Y6RhZn5 (No. 12), Ga incorporated on the Zn sublattice (next to 8 Y and 6 Zn), 1 in 15 by r2SCAN → average DOS within approximately ±0.4 eV of the Fermi level 0.599 states/eV per atom
CaYNi2As2 (No. 164) by HSE06 → ΔEf -1.09 eV/atom
ordered RhIn0.2Al0.8 (No. 123) by PET-OMat-S (machine-learned potential) (remark: without LO-TO splitting) → highest phonon wavenumber at q = 0 (without LO–TO splitting) 389 cm-1
Ti4BN2 (No. 63), S incorporated on the B sublattice, 1 in 6 by PBEsol → average DOS within approximately ±0.4 eV of the Fermi level 0.444 states/eV per atom
Mg2Rh2Zn (No. 127), neutral Mg interstitial, 40-atom cell, from the pure elements by LDA (remark: doubtful: it includes the strain energy of another functional's geometry) → formation energy E_f -0.55 eV
La2Pd6Sn (10-11) (No. 164), 11.6 Å film by HSE06 → work function Φ 2.74 eV
Sc2In3Ga3N8 (No. 8), neutral antisite In on the Ga sublattice (site 2 of 3), 32-atom cell by vdW-DF3-opt2 → calculated maximum gap around the Fermi energy 1.110 eV, calculated occupied-unoccupied gap 1.110 eV
Ru3Co2Cu (010) (No. 38), 7.9 Å film by r2SCAN (remark: doubtful) → work function Φ 4.37 eV